Mn2NiAl3 in P4/mmm, (110) surface, 7.8 Å film
functional: PBEsol
DOS within ~0.2 eV of EF: 0.627 states/eV per atom
spin polarisation near the Fermi level: -13.91 %
maximum atom-resolved spin moment: 2.713 Bohr magnetons